## BC2N (space group P2221, no. 17)
GGA-PBEsol results
computed smallest direct gap: 1.992 eV

## diarsenic trisulfide (space group P21/c, no. 14)
GGA-PBEsol results
computed smallest direct gap: 1.623 eV
measured: As2S3 (phase not stated): smallest direct gap = 2.9 eV (single crystal, optical absorption and reflectivity)

## gallium(III) nitride, (110) film, ~8 Å thick
WC results
computed smallest direct gap: 1.813 eV

## Al3As2Sb (space group Imm2, no. 44), (010) facet, 18.6 Å slab
HSEsol results
computed smallest direct gap: 1.684 eV